Within r2SCAN+rVV10, Ca(OH)2·2H2O (#8) is found to have an E_form of -1.48 eV per atom.

Within r2SCAN+rVV10, NaLuBr4 (#13) is found to have a cell volume per atom of 30.5 Å³/atom.

Within r2SCAN+rVV10, LuCuP2Se6 (#163) is found to have a density of 5.37 g/cm3, a decomposition energy (negative if stable) of 5 meV/atom and an E_coh of 3.82 eV per atom.

Within DFT-r2SCAN, Th3Sc (#221) is found to have a cell volume per atom of 30.6 Å³/atom.

Within DFT-r2SCAN, Na3CaMnO5 (P1) is found to have a calculated energy band gap of 0.66 eV.

Within DFT-r2SCAN, SmIrIn (P-62m) is found to have a density of 11.55 g/cm3, a decomposition energy (negative if stable) of -34 meV/atom and a DOS(EF) of 0.69 per eV per atom.

Within DFT-PBE, HfBeSi (#194) is found to have a cell volume per atom of 14.2 Å³/atom.

Within DFT-r2SCAN, PbCdTi2O6 (#148) is found to have a density of 6.01 g/cm3 and an E_coh of 5.56 eV per atom.